Simulation summary

transition-state theory on HSE06-D3(BJ)//r2SCAN+rVV10 run on OH-terminated amorphous HfO₂ (6.7 groups/nm²) bearing Ru(dmbd)(CO)₂* formed from Ru(dmbd)(CO)₃ by CO elimination, reaction Ru(dmbd)(CO)2* + H2 → Ru(dmbd)(CO)(H2)* + CO, 10 Pa gas pressure, 1.19 nm² cell (remark: not checked against measurements; one patch of a glass that a learned potential made; the ligand could probably leave far faster unaided; the precursor's own reaction is doubtful; with estimated vibrations) finished: log10 of the site-normalised net rate (s⁻¹) at 150 °C, parallel reactions not considered = -15.7, log10 of the site-normalised net rate (s⁻¹) at 250 °C, parallel reactions not considered = -11.9, log10 of the site-normalised net rate (s⁻¹) at 350 °C, parallel reactions not considered = -9.2, log10 of the site-normalised net rate (s⁻¹) at 450 °C, parallel reactions not considered = -7.3